DFT results

With PBE, we obtain for the hexagonal trisodium antimonide (0001) surface (P6_3/mmc, #194) (slab thickness = 9.5 Å) an ionization potential (IP) of 2.9 eV. As measured, Na3Sb (P63/mmc) has an ionisation energy of 3.1 eV (film, photoelectric threshold energy, photoemission threshold).